Q: What does r2SCAN+rVV10 give for rock-salt ScS?
A: The mass per unit volume is 3.65 g cm⁻³, the cohesive energy (E$_{coh}$) is 5.80 eV/atom and the electronic DOS g(E$_{F}$) is 0.50 per eV per atom.
In the lab, it shows a density of 3.66 g/cm³ (x-ray).

Task: estimate the r2SCAN meta-GGA result for Os$_{3}$ReB (space group P6$_{3}$mc, #186).
Answer: elastic shear modulus 236 GPa and elastic modulus (E) 592 GPa

Q: What does r2SCAN meta-GGA give for elpasolite (AlNaK$_{2}$F$_{6}$)?
A: The mass per unit volume is 3.05 g cm⁻³, the energy above the lowest-energy combination of other phases is -47 meV atom⁻¹ and the cohesive energy (E$_{coh}$) is 4.64 eV/atom.
As measured, it has a density of 2.99 g/cm³ (elpasolite, measured specific gravity).

Task: estimate the r2SCAN meta-GGA result for GaCoMn$_{2}$ (space group R-3m, #166).
Answer: mass per unit volume 7.65 g cm⁻³, cohesive energy (E$_{coh}$) 3.64 eV/atom and electronic DOS g(E$_{F}$) 0.555 per eV per atom